DFT results

β-N₄Si₃, P in an interstitial position, dopant-favourable growth limit, μ_P − μ_P(elemental) = 0 eV | r2SCAN with HSE06 band edges (remark: a lower state may be missing; an unsure finite-size correction; not checked against measurements) | ΔEf(q = +3) with the Fermi energy at the VBM: 1.94 eV
Si–N scission reaction between F⁻ and a water-solvated silicon nitride cluster (Si(NH₂)₃-NHSi(OH)₃), 3 extra explicit H2O, [etchant] = 1 M, associative pathway | LC-ωPBE-D3(BJ)/SMD//B3LYP-D4 (remark: this method missed its lab check; the change with temperature is unreliable; ωB97M-V's Si-N barriers are far below those from measured etch rates) | log10 of the Eyring rate constant per bond (s⁻¹) at 80 °C and 1 M etchant: 2.6
clean Si0.75Ge0.25(001)-2×1, band of the Ge-H stretch of GeH3 bonded to Si (one mode per cell) at the reacting site after the step GeH4(g) → GeH3* + H* (at the two atoms of one dimer (bare Si and bare Si)), A_cell = 2.4 nm² | r2SCAN+rVV10 (remark: the product may have lower forms) | avg. bond length (stretching bonds): 1.529 Å | Cartesian spring constant between the bonded atoms along the internuclear axis: 15.7 eV/Å²
4H-CSi, O incorporated on the C sublattice complexed with H in an interstitial position, 4H polytype, charge 0, spin 1/2, on the quasi-cubic site of C, about C1 symmetry, nucleus: Si with 1 H at 1.55 Å and 3 C at 1.86 to 1.90 Å, 3.29 Å from the atom with the most spin | HSE06 hybrid DFT (remark: this charge is never the stable one) | net spin within the atom's Voronoi cell: 0.114 electrons | l = 0 projected spin population in the atom's PAW sphere: 0.027 electrons | local p-channel spin population (PAW-sphere projection): 0.070 electrons | d-orbital spin population in the atom's PAW sphere: -0.001 electrons
16-formula-unit anatase TiO₂ cell containing 1 substitutional Y_Ti and 1 interstitial H_i, lowest-energy configuration found, zero stress, space group Pm, axes of the ideal anatase cell with a ≤ b | DFT (PBEsol) (remark: the same calculation in r2SCAN+rVV10 missed its lab check) | frequency of the a-polarised soft phonon: 236 cm⁻¹ | wavenumber of the soft transverse optical phonon polarised along b: 244 cm⁻¹ | soft-mode frequency ωs in the c direction: 271 cm⁻¹ | relative contribution of the soft mode to the lattice dielectric constant along a: 0.51 | soft-mode fraction of the ionic dielectric constant along b: 0.30 | soft-mode share of the c-axis lattice permittivity: 0.18
lone bismuth atom on a free-standing one-layer 1T-HfSe₂ membrane with one missing Se atom in the top face | RPBE on r2SCAN+rVV10 geometries (remark: the same calculation in r2SCAN+rVV10 missed its lab check; may not be converged) | binding energy at the global-minimum site with respect to the free atom, positive if bound: 2.06 eV | transition-state energy relative to the isolated atom, for passage through the sheet: 1.82 eV | ΔE at the most stable site, relative to an adatom on the defect-free sheet: -2.05 eV | energy difference between the penetration transition state and an adatom on the pristine sheet, positive if the transition state is higher: 1.83 eV
AlRh (Pm3̄m), freestanding 3.01-nm-thick (111)-oriented thin film, thickness 35 atomic layers, two Al-terminated surfaces, T = 300 K, I ∥ [101̄], resolved by atomic-sphere weights | r2SCAN meta-GGA | layer-resolved ballistic conductance fraction (layer 13 from the top, Al plane): 0.4 % | layer-resolved ballistic conductance fraction (layer 14 from the top, Rh plane): 5.3 % | layer-resolved ballistic conductance fraction (layer 15 from the top, Al plane): 0.4 % | layer-resolved ballistic conductance fraction (layer 16 from the top, Rh plane): 5.3 % | layer-resolved ballistic conductance fraction (layer 17 from the top, Al plane): 0.4 % | layer-resolved ballistic conductance fraction (layer 18 from the top, Rh plane): 5.3 %
wz-Al₀.₆₇Sc₀.₃₃N with a cation-site Ga concentration of 8.33%, (0001) film, equibiaxial strain -2%, one SQS realization (Al₂₈Sc₁₆Ga₄N₄₈), single polarization domain | DFT (PBEsol) (remark: not checked against measurements) | stiffness coefficient C11: 307 GPa | stiffness coefficient C12: 159 GPa | stiffness coefficient C13: 135 GPa | stiffness coefficient C33: 245 GPa | stiffness coefficient C44: 78 GPa
a-HfO₂ (6.7 OH/nm²), reaction O-H* + HfCl4 → O-HfCl3* + HCl at a full inhibitor layer of aniline (bound by aniline + OH* → C6H6N* + H2O; 4.2 per nm²), less one molecule per cell,, A = 1.19 nm², P = 10 Pa | transition-state theory on rev-vdW-DF2//r2SCAN+rVV10 (remark: not checked against measurements; from a constrained structure, not a true saddle; one patch of a glass that a learned potential made; the top may be a constrained point on the way into the layer; with estimated vibrations) | lg(r_net / s⁻¹) per site, competing pathways excluded, T = 150 °C: 0.0 | lg(r_net / s⁻¹) per site, competing pathways excluded, T = 250 °C: -0.3 | lg(r_net / s⁻¹) per site, competing pathways excluded, T = 350 °C: -0.4
Cu₄Hf₃Si₂ (P6̄2m), DFT-r2SCAN optimised crystal structure | HSE06 + Boltzmann transport with a constant mean free path (remark: the same calculation in r2SCAN missed its lab check; the mean Hall coefficient's sign depends on the scattering that is assumed) | ordinary Hall effect (OHE) coefficient in a weak a-axis magnetic field at 295 K (negative for electrons): -5.90 ×10⁻¹⁰ m³/C | RH (ordinary, B → 0, B ∥ c, T = 295 K, negative if electron-like): 5.33 ×10⁻¹⁰ m³/C | ordinary RH at 295 K (low-field limit, directional average, negative if electron-like): -2.15 ×10⁻¹⁰ m³/C
B2 NiAl (Pm-3m), Ir on Ni's site | r2SCAN meta-GGA (remark: not checked against measurements) | diagonal component of the isotropic elastic dipole tensor, P11 = P22 = P33 (positive for lattice expansion): 4.9 eV
cleavage of iodine from surface-bound Al(CH₃)₂I, with Al(CH₃)₂ and I both staying adsorbed, on Al₃Ti(110) terminated by aluminum | rev-vdW-DF2 (remark: this method missed its lab check; no saddle, as the path falls straight to the products; further bonds break past the saddle; the top lies below the separated reactants or products) | energy of the highest point on the proposed path relative to the gas-phase reactant: -1.36 eV
180° domain wall on (010) in polar orthorhombic (Pca21) ZrO₂, with the tetragonal pattern reversed and the polar layers shifted by half a cell, strained across the polar axis by 0% along a and +1.5% along b | DFT (PBEsol) (remark: not checked against measurements; the cell's two walls differ; a lower form on the path isn't counted) | domain-wall energy: 327.4 mJ/m² | areal energy barrier for the whole domain wall to move by one step, oxygen not leaving its cation tetrahedron: 257.7 mJ/m²
non-defect Hf-O bond near the interface of a-InGa₃Zn₂O₈ covered by a-HfO₂, 3.0 Å into the amorphous HfO2 from interface 1, total charge 0, reaction: Hf-O + H2O → Hf-OH + H-O | r2SCAN+rVV10 + transition-state theory with a kT/h prefactor (remark: one path at one site in one model; a route with other bond changes is lower; may include a change elsewhere in the stack; the reactants have a lower arrangement; not checked against measurements) | decadic logarithm of the forward rate constant in 1/s, corrected for zero-point energy, at 125 °C: -0.8 | decadic logarithm of the forward rate constant in 1/s, corrected for zero-point energy, at 400 °C: 5.0
a-In-Zn-O (cation ratio In:Zn = 1:5), O atom (bonded to 4 Zn; 3.27 Å from the defect) at an O vacancy (charge 0; the missing O was bonded to 4 Zn; nearest metals Zn at 1.7 Å, Zn at 1.9 Å, Zn at 2.1 Å, Zn at 2.8 Å and Zn at 2.9 Å) | r2SCAN meta-GGA (remark: not checked against measurements; a learned potential made the glass; it may ionize in a larger cell; with the core hole its sign may differ) | initial-state O 1s binding energy relative to the average for oxygen in the defect-free film: -0.36 eV | ΔEB(O 1s, initial state) with respect to the same site in the defect-free cell: 0.00 eV
a-In-Zn-O (cation ratio In:Zn = 1:1), O atom (bonded to 3 In and 1 Zn at 1.93 to 2.50 Å), defect-free quenched configuration #2 | HSE06 on r2SCAN geometries (remark: such values missed their lab check; a learned potential made the glass) | C_Q (e²qQ/h) of ¹⁷O: 2.91 MHz
SiOCH model surface of methylated a-SiO₂ (2.8 Si-CH₃/nm², 1.4 OH/nm²), reaction [C2H3O2]* + Ru(dmbd)(CO)3 → [C2H3O2]Ru(dmbd)(CO)2* + CO (Ru(dmbd)(CO)3 = tricarbonyl(2,3-dimethylbutadiene)ruthenium) at a full inhibitor layer of acetic acid (bound by AcOH + OH* → C2H3O2* + H2O; 0.7 per nm²), A = 1.45 nm², P = 10 Pa | transition-state theory on ωB97M-V//r2SCAN+rVV10 (remark: not checked against measurements; from a constrained structure, not a true saddle; one patch of a glass that a learned potential made; the slab may have a lower form; with estimated vibrations) | lg(r_net / s⁻¹) per site, competing pathways excluded, T = 150 °C: -17.3 | lg(r_net / s⁻¹) per site, competing pathways excluded, T = 250 °C: -14.5 | lg(r_net / s⁻¹) per site, competing pathways excluded, T = 350 °C: -12.6
isolated neutral Rh–La atom pair, pair energy minus the sum of the isolated-atom energies, lowest state found | scalar-relativistic ωB97M-V (remark: not checked against measurements) | pair potential V(r) at r = 0.35 Å: 9251.6 eV | pair potential V(r) at r = 0.4 Å: 6415.4 eV | pair potential V(r) at r = 0.45 Å: 4625.6 eV | pair potential V(r) at r = 0.5 Å: 3410.6 eV | pair potential V(r) at r = 0.6 Å: 1905.1 eV | pair potential V(r) at r = 0.7 Å: 1098.4 eV
amorphous In-Ga-Zn-O (In:Ga:Zn = 2:2:1), Ga atom (bonded to 4 O at 1.79 to 1.92 Å), defect-free quenched configuration #2 | r2SCAN meta-GGA (remark: such values missed their lab check; a learned potential made the glass) | quadrupole interaction constant C_Q of the ⁷¹Ga nucleus: -22.3 MHz | asymmetry ηQ of the quadrupole coupling tensor: 0.67
gaseous Ir(OH)⁻, quartet, anion of: hydroxoiridium | ωB97X-D3(BJ) (remark: a ground state's spin is unsure) | stockholder (Hirshfeld) charge on Ir: -0.62 e | Hirshfeld charge on the hydroxyl group: -0.38 e | Hirshfeld spin density on Ir: 2.78 | Hirshfeld ρs(OH ligand): 0.22
a-InGaZnO₄ (cooled at 270 K/ps) with interstitial O, at a site where it rests at charge 0 as a peroxide ion, with O bonded to Ga at 2.10 Å, In at 2.19 Å, Ga at 2.28 Å, and O bonded to In at 2.22 Å, In at 2.24 Å | DD-PBE0 (remark: a learned potential made the glass; not checked against measurements, and a related check on crystals missed; a single hole may be bound too weakly; one site in one model; includes a lasting rearrangement of the glass) | (-1/0) charge transition level below the CBM: 1.34 eV | (-2/-1) charge transition level below the CBM: 1.80 eV | (-1/0) charge transition level above the VBM: 2.23 eV | (-2/-1) charge transition level above the VBM: 1.78 eV
one Ru atom on free-standing monolayer 1H-MoSe2 with O in place of one Se of the upper face, where it lands from above, in a periodic sheet of 81 atoms | r2SCAN+rVV10 | highest occupied eigenvalue aligned to the electrostatic vacuum potential on the atom's side: -4.86 eV | lowest unoccupied level relative to vacuum on the atom side: -4.07 eV
a-Al₂O₃ (7.2 OH/nm²), H2 adsorbed on a full inhibitor layer of CF3COOH (bound by CF3COOH + OH* → C2O2F3* + H2O; 3.6 per nm²), A = 1.11 nm², P = 10 Pa | transition-state theory on optB88-vdW//r2SCAN+rVV10 (remark: r2SCAN+rVV10 missed its lab check on layers' densities and losses; one patch of a glass that a learned potential made; the slab has a lower form) | log₁₀ of the equilibrium fractional surface coverage of the undissociated molecule at 250 °C, reactions excluded: -7.9
clean Si(001)-(2×1), reaction SiH3CH3(g) → SiH2CH3* + H* (dissociative adsorption; SiH2CH3 goes to the Si atom and H to the Ga atom) at the two atoms of one dimer (bare Si and bare Ga), lateral cell area of 2.36 nm² | r2SCAN+rVV10 | TS distance between the two Si atoms that become bonded: 2.75 Å | d(H–Ga) at the TS (bond formed): 1.64 Å | d(Si–H) at the TS (bond cleaved): 1.78 Å | lower bound on the imaginary vibrational wavenumber of the transition state: 234 cm⁻¹
amorphous In-Ga-Zn-O (In:Ga:Zn = 1:1:2), Ga atom (neighbours O at 1.85, 1.87 and 1.88 Å; H at 1.61 Å; nearest metal Zn at 2.85 Å; 1.61 Å from the defect) at an O vacancy holding one H (charge -1; as H on metal; the missing O was bonded to 1 Ga and 2 Zn; nearest metals Zn at 1.6 Å, Zn at 1.9 Å, Ga at 2.0 Å, Zn at 2.9 Å and Ga at 3.3 Å) | r2SCAN meta-GGA (remark: such values missed their lab check; a learned potential made the glass; it may ionize in a larger cell; metals trap two of the electrons, and in HSE06 such forms are almost never as stable as charge +1) | quadrupole interaction constant C_Q of the ⁷¹Ga nucleus: -3.8 MHz | asymmetry ηQ of the quadrupole coupling tensor: 0.50
loss of a C atom from CCCC* to the Ru(101̄5) surface, leaving CCC* + C* | harmonic transition-state theory on rev-vdW-DF2 (remark: this method missed its lab check on barriers) | decadic logarithm of the forward rate coefficient in s⁻¹ at 200 °C: 2.2 | decadic logarithm of the forward rate coefficient in s⁻¹ at 300 °C: 4.2 | decadic logarithm of the forward rate coefficient in s⁻¹ at 400 °C: 5.6 | log10(k_rev/s⁻¹) at 300 °C, per site at unit coverages: 3.2
single Al interstitial in amorphous SiO₂ containing one OH group for every six Si atoms, q = +1, midgap Fermi level, mean over the most stable site in each supercell | HSE06 on r2SCAN geometries (remark: not checked against measurements; the glass is a bond-switching model; the glass settled further in some cells) | E_sol (ref. free Al atom): -4.84 eV
a-In-Ga-O (cation ratio In:Ga = 1:1), O atom (neighbours In at 2.02 Å (which has 4 O), In at 2.06 Å (5 O), In at 2.16 Å (6 O)), defect-free quenched configuration #1 | r2SCAN ΔSCF (remark: not checked against measurements; a learned potential made the glass) | O 1s core-level shift (CLS) from the mean O binding energy in the pristine film: -0.37 eV
Zn at the Σ11 (113)[11̄0] STGB in fcc Rh, replacing Rh, 2.78 solute atoms per nm² | LAK + Landauer transport (remark: the same calculation in r2SCAN missed its lab check on pure metals' clean boundaries; may not be converged) | RA_doped − RA_clean: 0.117 fΩ m² | resistance–area product (RA): 0.303 fΩ m² | mean probability of electron backscattering at the interface: 42.0 % | areal Landauer conductance: 1.385 ×10¹⁵ S/m²
attack of water on silicon (modeled by the Si(SiH₃)₃-H cluster), aided by HF(aq), with rupture of the Si–H bond, 3 extra explicit H2O, [etchant] = 1 M, associative pathway | B3LYP-D4/C-PCM (remark: this method missed its lab check) | free energy difference at 25 °C between the two points that fix the ωB97M-V barrier (upper minus lower): 146.7 kJ/mol
beta-Ga₂O₃ (C2/m), oxygen divacancy, charge 0, on the O site with 3 Ga at 1.84 to 1.94 Å, atom: Ga with 5 O at 1.89 to 2.03 Å, 2.1 Å from the defect | PBEsol ΔSCF on r2SCAN geometries (remark: such values missed their lab check, which had only other elements) | Ga 2p core-level shift relative to the same site in the perfect crystal: 0.15 eV | Ga 2p XPS chemical shift vs. the mean of all gallium sites in the defect-free crystal: 0.09 eV
polar orthorhombic Hf₀.₅Zr₀.₅O₂ (space group Pca2_1) with 3.12% of the cations replaced by Lu and 3.12% by Ta, stress-free, Hf₁₅Zr₁₅LuTaO₆₄ SQS supercell, one configuration | r2SCAN+rVV10 | average dynamical charge of Lu, Born (transverse): 3.92 e | average dynamical charge of Hf, Born (transverse): 5.25 e | average dynamical charge of Zr, Born (transverse): 5.33 e | average dynamical charge of Ta, Born (transverse): 6.25 e | average dynamical charge of O, Born (transverse): -2.64 e